DFT results

When interstitial O in hexagonal VSi2 (space group #180) (under 1 bar of O2, if no compound forms) is calculated with r2SCAN meta-GGA (remark: not checked against measurements), the log10 of the equilibrium concentration of dissolved O in atoms per host atom at 100 °C is -7.6, the log10 of the equilibrium concentration of dissolved O in atoms per host atom at 400 °C is -6.2 and the log10 of the equilibrium concentration of dissolved O in atoms per host atom at 800 °C is -5.5.
We ran RPBE on rescaled r2SCAN geometries on interstitial O in cubic WN (space group #221) (O takes a site of N and pushes that atom out, under 1 bar of O2, if no compound forms) (remark: not checked against measurements; the lowest interstitial has a host atom off its site, which may take a high barrier to reach; in the undisturbed crystal it would dissolve less, bind to vacancies much more strongly and perhaps move faster; beyond the dilute limit, so only a formal value) and found that its log10 of the equilibrium concentration of dissolved O in atoms per host atom at 100 °C is 12.7, its log10 of the equilibrium concentration of dissolved O in atoms per host atom at 400 °C is 5.1 and its log10 of the equilibrium concentration of dissolved O in atoms per host atom at 800 °C is 1.6.
When interstitial O in cubic CoSi2 (space group #225) (under 1 bar each of H2O and H2, if no compound forms) is calculated with r2SCAN meta-GGA (remark: not checked against measurements), the log10 of the equilibrium concentration of dissolved O in atoms per host atom at 100 °C is -18.2, the log10 of the equilibrium concentration of dissolved O in atoms per host atom at 400 °C is -10.4 and the log10 of the equilibrium concentration of dissolved O in atoms per host atom at 800 °C is -6.7.
We ran PBEsol on rescaled r2SCAN geometries on interstitial O in trigonal V2N (space group #162) (under 1 bar of O2, if no compound forms) (remark: not checked against measurements; beyond the dilute limit, so only a formal value) and found that its log10 of the equilibrium concentration of dissolved O in atoms per host atom at 100 °C is 26.7, its log10 of the equilibrium concentration of dissolved O in atoms per host atom at 400 °C is 12.6 and its log10 of the equilibrium concentration of dissolved O in atoms per host atom at 800 °C is 6.2.